DFT results

Hf4O in Pm-3m by r²SCAN => V/N 18.0 Å^3/atom